compound  method  valence-band offset (MgSiAs$_2$ minus MnPS$_3$) [eV]  conduction-band offset (MgSiAs$_2$ minus MnPS$_3$) [eV]
tetragonal MgSiAs$_2$(100)/monoclinic MnPS$_3$(001) interface  r2SCAN+rVV10 with HSE06 band edges  1.79  0.56